rhombohedral LuGa₂AlO₆ (R3, #146); MACE-MPA-0+D3(BJ) (machine-learned potential) (remark: without LO-TO splitting); highest Γ-point phonon frequency: 685 cm⁻¹
tetragonal ZnIn₂Te₄ (zinc indium telluride) (I4̄, #82); DFT-PBEsol; lowest Γ-point phonon frequency excluding acoustic modes (imaginary reported as negative): 48.36 cm⁻¹